{"formula": "triclinic ordered Fe3Al1.5In0.5Si3", "sg": "#1", "xc": "GGA-PBEsol", "energy of mixing from Fe3Al2Si3 and Fe3In2Si3 in the P-1 structure [meV/atom]": -4.898}
{"formula": "triclinic Fe3AlInSi3", "sg": "#2", "xc": "PBE0", "remark": "doubtful: it includes the strain energy of another functional's geometry", "energy of mixing from Fe3Al2Si3 and Fe3In2Si3 in the P-1 structure [meV/atom]": -14.59}